1. AgGa in P-6m2: r2SCAN meta-GGA field gradient Vzz (Ga) -4.59 ×10²¹ V/m², field gradient's asymmetry (Ga) 0.00, quadrupole coupling size (Ga) 19.0 MHz, highest NQR line (Ga) 9.50 MHz
2. ZrNb$_2$Mn$_9$ in #166: r2SCAN meta-GGA states at the Fermi level per eV per atom of its element (Zr 4d) 0.69, states at the Fermi level per eV per atom of its element (Nb 4d) 0.81, states at the Fermi level per eV per atom of its element (Mn 3d) 0.44
3. LaMg$_{11}$Al in #12: r2SCAN meta-GGA nearest neighbours (Mg–Al) 2.92 Å, nearest neighbours (Mg–Mg) 2.92 Å, nearest neighbours (La–Mg) 3.60 Å
4. TiNbSe$_4$ in #12: r2SCAN+rVV10 wavelength (dip in reflectance) 480 nm, reflectance (dip in reflectance) 23 %
5. C$_{15}$H$_{10}$N$_4$O$_2$ in #2: r2SCAN+rVV10 volume 9.7 Å³ per atom
6. CdH$_3$SI$_3$ in #6: r2SCAN shifted to the HSE06 gap+SOC refractive index at long wavelengths 2.01, electronic permittivity 4.02, refractive index at 589 nm 2.10, birefringence at long wavelengths 0.129, birefringence at 589 nm 0.155, Abbe number 13
7. PbVO3 in P4mm: r2SCAN+U elastic constant (C11) 167 GPa, elastic constant (C12) 96.6 GPa, elastic constant (C13) 43.4 GPa, elastic constant (C33) 47.0 GPa, elastic constant (C44) 51.1 GPa, elastic constant (C66) 96.1 GPa
8. LaRuIrB2 in I-4m2: r2SCAN meta-GGA volume 15.8 Å³ per atom
9. Ca$_3$AgP in #62: r2SCAN+rVV10 states at the Fermi level per eV per atom of its element (Ca 3d) 0.46, states at the Fermi level per eV per atom of its element (Ag 4d) 0.021, states at the Fermi level per eV per atom of its element (P 3p) 0.19
10. IrZn$_3$ in #194: r2SCAN meta-GGA absorption of a small sphere in water (400 to 700 nm) 22 μm²/μm³, absorption of a small sphere in water (700 to 1350 nm) 4.5 μm²/μm³
11. PrHoS3 in Cmcm: r2SCAN shifted to the HSE06 gap refractive index at long wavelengths 2.54, electronic permittivity 6.44, refractive index at 589 nm 2.73, birefringence at long wavelengths 0.091, birefringence at 589 nm 0.124, onset of direct absorption at 1 per μm 2.53 eV
12. La$_2$Ir$_7$Al$_{12}$ in #174: r2SCAN meta-GGA mean interband ε2 from 800 to 2500 nm 24
13. Pb$_3$TcO$_6$ in #36: r2SCAN+rVV10 shifted to the HSE06 gap calculated onset above band gap 0.15 eV, onset of direct absorption at 10 per μm 2.56 eV, direct absorption at 589 nm 2.2 per μm, efficiency of an ideal solar cell 0.5 μm thick by direct absorption 19.0 %
14. NdAuAl in #62: r2SCAN meta-GGA nearest neighbours (Au–Al) 2.66 Å, nearest neighbours (Nd–Au) 3.11 Å
15. LaCuIn6 in P4/mmm: r2SCAN meta-GGA absorption of a small sphere in water (400 to 700 nm) 10 μm²/μm³, absorption of a small sphere in water (700 to 1350 nm) 4.0 μm²/μm³
16. TlCaVCl$_6$ in #149: r2SCAN+U+rVV10 mean electron effective mass 18.00 electron masses
17. Y$_6$Bi$_3$Sb$_2$Te in #12: r2SCAN+rVV10 resistivity times mean free path along worst axis 50.7 ×10⁻¹⁶ Ω m²
18. C$_4$H$_4$CdN$_4$O$_6$ in #14: r2SCAN+rVV10 electron mass within layers 2.7 m_e, electron density of states mass 6.9 m_e, effective density of conduction states at 300 K 4.5e+20 per cm³, distance to the next conduction band 0.00 eV, hole density of states mass 27 m_e, effective density of valence states at 300 K 3.6e+21 per cm³
19. Na$_6$MnCl$_8$ in #225: r2SCAN+SOC magnetic anisotropy constant -0.0059 MJ/m³, magnetic anisotropy energy -0.013 meV per magnetic atom
20. V3Rh in Immm: r2SCAN meta-GGA permittivity at 633 nm (ε1) -9.0, permittivity at 633 nm (ε2) 32
21. Cs$_2$NpO$_2$(SO$_4$)$_2$ in #14: r2SCAN meta-GGA energy above hull 0.0 meV/atom, cohesive energy 4.87 eV/atom, density 4.42 g/cm³, formation energy with spin-orbit coupling -2.202 eV/atom
22. Li$_3$PaU$_2$Se$_6$ in #12: r2SCAN meta-GGA states at the Fermi level per eV per atom of its element (Pa 6d) 0.22, states at the Fermi level per eV per atom of its element (Pa 5f) 2.32, states at the Fermi level per eV per atom of its element (U 6d) 0.45, states at the Fermi level per eV per atom of its element (U 5f) 0.49, states at the Fermi level per eV per atom of its element (Se 4p) 0.059
23. Gd$_3$YAu$_4$ in #25: r2SCAN meta-GGA calculated band gap 0.00 eV
24. Mn2Al in I4/mmm: r2SCAN meta-GGA largest spin moment within a sphere 3.12 μB
25. Y$_2$Ge$_2$Bi in #127: r2SCAN meta-GGA states at the Fermi level 0.48 per eV per atom
26. SrLa3In2 in Pmm2: r2SCAN meta-GGA volume 34.0 Å³ per atom
27. CsNiO$_2$ in #12: r2SCAN+U site moments (Ni) 0.82 μB
28. C24H20Cl2CuN4O4 in P-1: r2SCAN+rVV10 volume 9.5 Å³ per atom
29. TlO(OH) in #31: r2SCAN meta-GGA r2SCAN gap without the coupling 0.42 eV
30. GdNiSb in F-43m: r2SCAN meta-GGA formation energy -0.95 eV per atom
31. BaVTeO$_6$ in #163: r2SCAN meta-GGA bulk modulus 98 GPa
32. W$_2$RuIr$_5$ in #38: r2SCAN meta-GGA states at the Fermi level per eV per atom of its element (W 5d) 0.39, states at the Fermi level per eV per atom of its element (Ru 4d) 0.50, states at the Fermi level per eV per atom of its element (Ir 5d) 0.42